First-principles data

crystal  space group  system  theory  remark  result
Al$_{2}$Ir$_{3}$La$_{5}$  #199  -  DFT (r2SCAN)  -  field gradient Vzz (Ir) 43.0 ×10²¹ V/m²; field gradient's asymmetry (Ir) 0.56; quadrupole coupling size (Ir) 849 MHz; highest NQR line (Ir) 446 MHz
GaPt$_{5}$Ti  #123  -  DFT (r2SCAN)  -  quadrupole coupling size (Ga) 0.228 MHz; highest NQR line (Ga) 0.114 MHz
GaMn$_{2}$Zn  #59  -  DFT (r2SCAN)  -  volume 14.2 Å³ per atom
AgAuBaGeSe$_{4}$  #5  -  r²SCAN+rVV10  -  rms displacement along one axis at 298 K (Ag) 0.180 Å; rms displacement along one axis at 298 K (Ba) 0.133 Å; rms displacement along one axis at 298 K (Au) 0.149 Å; rms displacement along one axis at 298 K (Ge) 0.112 Å; rms displacement along one axis at 298 K (Se) 0.128 Å
H$_{5}$K$_{2}$Mn  #123  -  r²SCAN+SOC  -  magnetic anisotropy constant 0.55 MJ/m³; magnetic anisotropy energy 0.44 meV per magnetic atom
AuSiY  #47  -  DFT (r2SCAN)  -  field gradient Vzz (Au) 36.2 ×10²¹ V/m²; field gradient's asymmetry (Au) 0.05; quadrupole coupling size (Au) 479 MHz; highest NQR line (Au) 240 MHz; field gradient's asymmetry (Si) 0.63
MnCu4Al  Cmmm  -  r²SCAN+SOC  -  orbital moments (spins along b, Mn) 0.013 μB; orbital moments (spins along c, Mn) 0.009 μB
AuIr$_{2}$Nb$_{2}$  #127  193Ir Mössbauer spectrum  DFT (r2SCAN)  -  quadrupole splitting (Ir) 0.25 mm/s; field gradient Vzz (Ir) 1.58 ×10²¹ V/m²; field gradient's asymmetry (Ir) 0.19
AlTa3(PO4)6  R3  at 300 K  DFT (r2SCAN)  -  four phonon percent of heat carrying phonons scattering 12; tunnelling percent of conductivity 34
shcherbinaite (O$_{5}$V$_{2}$)  -  vanadium self-interstitial, under the most favorable growth conditions for the defect  r²SCAN+rVV10 with HSE06 band edges  further charges may be stable  formation energy with Fermi level in mid gap -0.26 eV
Pt$_{3}$RhSn$_{4}$  #10  -  DFT (r2SCAN)  -  daylight through a 10 nm film 33 %
Al$_{2}$Sr$_{3}$  #65  -  DFT (r2SCAN)  -  mean Bader charge (Al) -1.35 e
GaLa$_{2}$N$_{3}$  #15  N antisite on the Ga site (N$_{Ga}$)  r²SCAN with HSE06 band edges  further charges may be stable  transition level above valence band (-2/-3) 1.58 eV; transition level below conduction band (-2/-3) 1.05 eV
Cu$_{6}$MnZn  #187  -  r²SCAN+SOC  -  magnetic anisotropy constant 0.074 MJ/m³; magnetic anisotropy energy 0.045 meV per magnetic atom
IrMoTa$_{6}$  #139  -  DFT (r2SCAN)  -  quadrupole coupling size (Ir) 50.5 MHz; highest NQR line (Ir) 25.3 MHz
Cu2V2O7  Fdd2  at 300 K  DFT (r2SCAN)  -  lattice thermal conductivity (a) 1.6 W/(m K); lattice thermal conductivity (b) 1.3 W/(m K); lattice thermal conductivity (c) 2.1 W/(m K)
AlB$_{4}$Nb$_{3}$  #47  -  DFT (r2SCAN)  -  universal anisotropy index 0.58
orthorhombic O$_{5}$TiY$_{2}$  -  Y self-interstitial (Y$_{i}$)  r²SCAN with HSE06 band edges  further charges may be stable  transition level below conduction band (+2/+1) 1.15 eV
AuLaPd$_{4}$  #65  -  DFT (r2SCAN)  -  quadrupole coupling size (Au) 362 MHz; highest NQR line (Au) 200 MHz
CoRhPt2  P4/mmm  -  r²SCAN+SOC  -  orbital moments (spins along c, Pt) 0.054 μB; orbital moments (spins along a, Co) 0.071 μB; orbital moments (spins along a, Rh) 0.057 μB
Au$_{6}$Ba$_{12}$Sr  #204  -  DFT (r2SCAN)  -  field gradient's asymmetry (Au) 0.14; quadrupole coupling size (Au) 276 MHz; highest NQR line (Au) 138 MHz
CrNiPd$_{4}$  #12  -  r²SCAN+SOC  -  magnetic anisotropy constant 0.32 MJ/m³; magnetic anisotropy energy 0.085 meV per magnetic atom
rhombohedral Bi$_{2}$GeTe$_{4}$(0001) on a hexagonal AlN(11$\bar{2}$0) substrate  -  -  r²SCAN+rVV10 with HSE06 band edges  this method missed its lab check  conduction offset (film less substrate) -4.21 eV
Ca2Hf7O16  R-3  O vacancy, site 6c at 0 0 0.43, in the growth that favours it most  r²SCAN with HSE06 band edges  further charges may be stable  formation energy with Fermi level at valence band top (charge 0) 0.53 eV
Bi$_{2}$O$_{2}$Se$_{3}$Sr$_{2}$  #12  Se-site F (F$_{Se}$), 4i site, fractional coordinates 0.37, 0, 0.29, growth regime where this defect forms most readily  r²SCAN with HSE06 band edges  further charges may be stable  formation energy with Fermi level at valence band top (charge +1) 0.49 eV
Ca$_{2}$Ir$_{2}$Zn$_{3}$  #12  -  DFT (r2SCAN)  -  quadrupole coupling size (Ir) 460 MHz; highest NQR line (Ir) 240 MHz
Ni$_{7}$Rh$_{2}$Y$_{3}$  #166  -  r²SCAN+SOC  -  orbital moments (spins along a, Rh) 0.044 μB
SrBi2Al2O7  R32  at 300 K  DFT (r2SCAN)  -  frequency below which heat is carried (90%) 218 cm-1
Ca$_{6}$O$_{8}$Sn  #225  O self-interstitial (O$_{i}$), under the most favorable growth conditions for the defect  r²SCAN with HSE06 band edges  -  formation energy with Fermi level at valence band top (charge +2) 0.41 eV
Ca$_{3}$N$_{3}$V  #63  N-site O (O$_{N}$), 8g site at (0.19, 0.62, 0.25), under growth conditions most favorable to the defect  r²SCAN with HSE06 band edges  further charges may be stable  formation energy with Fermi level in mid gap 0.58 eV
hexagonal C(0001)/cubic PbS(100) interface  -  -  r²SCAN+rVV10 with HSE06 band edges  this method failed a lab check: a barrier's change between two metals on one substrate  electron barrier 0.29 eV; hole barrier 0.01 eV
rhombohedral Th$_{3}$N$_{4}$(01$\bar{1}$5) on an orthorhombic Bi$_{2}$S$_{3}$(100) substrate  -  -  r²SCAN+rVV10 with HSE06 band edges  -  conduction offset (film less substrate) 2.22 eV